Simulation summary

With r²SCAN-D4//ωB97X-D3(BJ), we obtain for the gas-phase ion-pair formation e⁻ + AsCl2(NHMe) → AsCl2⁻ + NHMe⁺ (rearranged) + e⁻ (remark: not checked against measurements; a ground state's spin is unsure) a thermochemical threshold Eth(0 K) of 7.15 eV.
With TASK on r²SCAN geometries, we obtain for SiGe:In (F-43m, N_In = 8.7×10²⁰ cm⁻³, 3.7% of Ge sites) (ordered-alloy model without spin-orbit coupling, periodic arrangement of neutral dopant atoms, undoped bulk r2SCAN cell dimensions) (remark: not checked against measurements) a p/NA of 1.